Q: What does r2SCAN+rVV10 give for HfCp(NMe2)3 adsorbed on bare α-quartz SiO2(0001), closed by siloxane bridges (molecular adsorbate, areal density 0.70 nm⁻²)?
A: The shortest adsorbate-surface H(ads)···O(surf) contact (non-bonded) is 2.49 angstrom, the largest Δr(Hf–C) upon adsorption is -0.041 angstrom and the largest Δr(Hf–N) upon adsorption is 0.021 angstrom.